First-principles data

- Na3Ag3Sb2 [R-3m]: r2SCAN+rVV10 (remark: doubtful) electron band mass 0.19 m0
- V$_4$Co$_4$SiGe$_3$ [P$\bar{4}$3m, #215]: B3PW91 theoretical E$_g$ 1.95 eV
- MoSnS$_2$Se$_2$ [P$\bar{6}$m2, #187]: DFT-LDA (remark: doubtful: it relaxed to a cell whose proportions differ from the given one's by over 8%) formation energy per atom -0.47 eV per atom
- Mg3Hf3NiPd5 [Cmm2], at 8 GPa: PET-MAD-S 1.6 (machine-learned potential) (remark: without LO-TO splitting) highest-frequency Γ mode without LO–TO splitting 310 cm⁻¹